{"compound": "cubic AlAs", "system": "Pd interstitial defect (Pdᵢ)", "method": "DD-RSH-CAM", "Pd–Al nearest-neighbour bond length for charge +1 [Å]": 2.55, "Pd–As nearest-neighbour bond length for charge 0 [Å]": 2.51}